With GGA-PBEsol, we obtain for Sn₂SiGeO₈ (Immm) a longitudinal speed of sound in a polycrystal of 7.790 km/s, a transverse speed of sound in a polycrystal of 4.289 km/s and an elastic Debye temperature of 652.7 K.
Experimentally, InP (F-43m) has a longitudinal speed of sound of 5.13 km/s (zincblende, 300 K), a transverse speed of sound of 3.1 km/s (zincblende, 300 K) and a Debye temperature of 321 K. With GGA-PBEsol, we obtain for zinc-blende InP (F-43m) a longitudinal speed of sound in a polycrystal of 4.772 km/s, a transverse speed of sound in a polycrystal of 2.588 km/s and an elastic Debye temperature of 292.5 K.
With PET-OMAD-S (machine-learned potential), we obtain for Al2InGa3Sb6 (P31m) a longitudinal speed of sound in a polycrystal of 3.970 km/s, a transverse speed of sound in a polycrystal of 2.185 km/s and an elastic Debye temperature of 234.3 K.
Experimentally, NbC (Fm-3m) has a Debye temperature of 761 K (calorimetric, per gram-atom basis, average or preferred value, low-temperature heat capacity). With MACE-MPA-0 (machine-learned potential), we obtain for rock-salt NbC (Fm-3m) a longitudinal speed of sound in a polycrystal of 8.639 km/s, a transverse speed of sound in a polycrystal of 4.807 km/s and an elastic Debye temperature of 707.9 K.
With PET-OMAD-S (machine-learned potential), we obtain for Al₆P₂Sb₃As (Cm) a longitudinal speed of sound in a polycrystal of 5.325 km/s, a transverse speed of sound in a polycrystal of 2.964 km/s and an elastic Debye temperature of 337.0 K.
With PET-OMAD-S (machine-learned potential), we obtain for zinc-blende SiGe (F-43m) a longitudinal speed of sound in a polycrystal of 5.925 km/s, a transverse speed of sound in a polycrystal of 3.427 km/s and an elastic Debye temperature of 409.1 K.
With GGA-PBEsol, we obtain for Ga₄Sb₃P (P-43m) a longitudinal speed of sound in a polycrystal of 4.392 km/s, a transverse speed of sound in a polycrystal of 2.527 km/s and an elastic Debye temperature of 281.2 K.
Calculations on KLaTi₂O₆ (potassium lanthanum titanium oxide) (Fm-3m) with PBE+U yield a longitudinal speed of sound in a polycrystal of 7.935 km/s, a transverse speed of sound in a polycrystal of 4.585 km/s and an elastic Debye temperature of 658.0 K.
Calculations on Y3ScIn2N6 (Pmmm) with GGA-PBEsol yield a longitudinal speed of sound in a polycrystal of 7.096 km/s, a transverse speed of sound in a polycrystal of 4.218 km/s and an elastic Debye temperature of 586.8 K.
Calculations on In3Al2As4P (Imm2) with SevenNet-0 (machine-learned potential) yield a longitudinal speed of sound in a polycrystal of 4.291 km/s, a transverse speed of sound in a polycrystal of 2.252 km/s and an elastic Debye temperature of 252.2 K.
Calculations on MgSiAsP (I2₁2₁2₁) with GGA-PBEsol yield a longitudinal speed of sound in a polycrystal of 5.989 km/s, a transverse speed of sound in a polycrystal of 3.130 km/s and an elastic Debye temperature of 372.3 K.
With GGA-PBEsol, we obtain for Al₅PAs₄ (Imm2) a longitudinal speed of sound in a polycrystal of 6.121 km/s, a transverse speed of sound in a polycrystal of 3.429 km/s and an elastic Debye temperature of 402.8 K.
Measurements on Si (Fd-3m) find a longitudinal speed of sound of 9 km/s (anisotropic), a transverse speed of sound of 5.4 km/s and a Debye temperature of 647 K (calorimetric, low-temperature limit, T to 0 K). Calculations on diamond cubic elemental silicon (Fd-3m) with PET-MAD-S 1.6 (machine-learned potential) yield a longitudinal speed of sound in a polycrystal of 8.355 km/s, a transverse speed of sound in a polycrystal of 4.923 km/s and an elastic Debye temperature of 596.5 K.
With GGA-PBEsol, we obtain for Na₄Mg₄Sb₃P (Cm) a longitudinal speed of sound in a polycrystal of 3.711 km/s, a transverse speed of sound in a polycrystal of 2.148 km/s and an elastic Debye temperature of 229.1 K.
With PET-OMAD-S (machine-learned potential), we obtain for Ga₂AlInAs₃Sb (Pmm2) a longitudinal speed of sound in a polycrystal of 4.305 km/s, a transverse speed of sound in a polycrystal of 2.371 km/s and an elastic Debye temperature of 267.8 K.
Calculations on In3GaSb4 (P-43m) with PET-MAD-S 1.6 (machine-learned potential) yield a longitudinal speed of sound in a polycrystal of 3.609 km/s, a transverse speed of sound in a polycrystal of 1.980 km/s and an elastic Debye temperature of 204.0 K.
Calculations on Ga₃Al₂PSb₂As₂ (Cm) with PET-OMat-S (machine-learned potential) yield a longitudinal speed of sound in a polycrystal of 4.803 km/s, a transverse speed of sound in a polycrystal of 2.802 km/s and an elastic Debye temperature of 314.5 K.
Calculations on Sn4Si7Ge (Cm) with GFN1-xTB (tight binding) yield a longitudinal speed of sound in a polycrystal of 5.185 km/s, a transverse speed of sound in a polycrystal of 2.620 km/s and an elastic Debye temperature of 297.9 K.
Measurements on Ca (Fm-3m) find a longitudinal speed of sound of 4180 m/s, or 4.18 km/s (α (Cu type, fcc)), a transverse speed of sound of 2210 m/s, or 2.21 km/s (α (Cu type, fcc)) and a Debye temperature of 230 K (fcc, low-temperature value). Calculations on alpha-calcium metal with MACE-MPA-0 (machine-learned potential) yield a longitudinal speed of sound in a polycrystal of 3.996 km/s, a transverse speed of sound in a polycrystal of 2.044 km/s and an elastic Debye temperature of 195.1 K.
With PET-MAD-S 1.6 (machine-learned potential), we obtain for AlIn₂GaAs₂Sb₂ (Pmm2) a longitudinal speed of sound in a polycrystal of 4.124 km/s, a transverse speed of sound in a polycrystal of 2.284 km/s and an elastic Debye temperature of 247.6 K.
Calculations on CsRbPt₃S₄ (cesium rubidium platinum sulfide) (Fmm2) with GGA-PBEsol yield a longitudinal speed of sound in a polycrystal of 2.344 km/s, a transverse speed of sound in a polycrystal of 1.179 km/s and an elastic Debye temperature of 133.4 K.
With GGA-PBEsol, we obtain for In₄P₃As (Cm) a longitudinal speed of sound in a polycrystal of 4.588 km/s, a transverse speed of sound in a polycrystal of 2.471 km/s and an elastic Debye temperature of 277.4 K.
Calculations on InGa₅P₃As₃ (Cm) with GFN1-xTB (tight binding) yield a longitudinal speed of sound in a polycrystal of 4.873 km/s, a transverse speed of sound in a polycrystal of 2.677 km/s and an elastic Debye temperature of 310.6 K.
As measured, CaSnO3 (orthorhombic, Pnma) has a longitudinal speed of sound of 6.97 km/s (polycrystal). As measured, CaSnO3 (perovskite structure, Pnma) has a transverse speed of sound of 3.87 km/s (polycrystal). Calculations on cubic perovskite calcium metastannate (Pm-3m) with rigid-ion Morse (force field) yield a longitudinal speed of sound in a polycrystal of 7.323 km/s, a transverse speed of sound in a polycrystal of 4.209 km/s and an elastic Debye temperature of 592.8 K.